[PET-OMAD-S (machine-learned potential)] Ag₃Au₁₂Cu (P4/mmm), neutral antisite Cu on the Ag sublattice (site 1 of 2), 32-atom cell, chemical potentials of the pure elements: formation energy = 0.1 eV
[DFT (r2SCAN)] Au₇Cu₂ (P-62m), neutral B at an interstitial site, supercell of 27 atoms, under gold-rich conditions (remark: doubtful): formation energy = 1.3 eV